We ran WC on Cu₂GeS₂Se (space group #44) and found that its near-Fermi-level density of states (DOS, window half-width ≈ 0.4 eV) is 0.111 states/eV per atom.
We ran PBEsol on hexagonal GaYO₃ (space group #185) and found that its m_e* is 0.39 mₑ.
We ran MACE-MPA-0 (machine-learned potential) on the Al₂NiTi (110) surface (space group #123) (10.0 Å film) and found that its specific surface energy is 1.65 J/m².
When a cadmium substitutional on indium in InZn₂AgTe₄ (space group #121) (1 in 4) is calculated with MACE-MPA-0 (machine-learned potential), the substitutional energy is 0.11 eV.
We ran HSE06 on a neutral hafnium-on-calcium antisite (site 1 of 2) in ZrHfCa₂Sb₄ (space group #10) (32-atom cell) and found that its near-Fermi-level density of states (DOS, window half-width ≈ 0.4 eV) is 0.240 states/eV per atom.
We ran LDA on the HgAg₂I₄ (101) surface (space group #121) (5.7 Å film) and found that its ionization potential is 6.08 eV.
When a titanium substitutional on niobium (site 3 of 3) in Nb₅Ta₇ (space group #65) (1 in 10) is calculated with r2SCAN+SOC, the near-Fermi-level density of states (DOS, window half-width ≈ 0.4 eV) is 1.350 states/eV per atom.
When Pd₇Fe₂ (space group #69) is calculated with HSE06 (remark: doubtful: it includes the strain energy of another functional's geometry), the formation energy per atom is -0.34 eV/atom.
We ran HSE06 on the (001) surface of ScHfNi (space group Pnma) (3.8 Å film) and found that its computed E_gap is 0.00 eV.
When a 2D slab of PtSe₂Br₂ (space group #12) (1 layer) is calculated with LDA, the ionization potential is 6.05 eV.
We ran rev-vdW-DF2 on a boron substitutional on silicon in Cu₂MgSiSe₄ (space group #31) (1 in 4) (remark: doubtful: it includes the strain energy of another functional's geometry) and found that its substitutional energy is 1.14 eV.
We ran PBEsol+D3(BJ) on SnGeSSe₃ (space group #8) (remark: doubtful: it includes the strain energy of another functional's geometry) and found that its formation energy per atom is -0.28 eV/atom.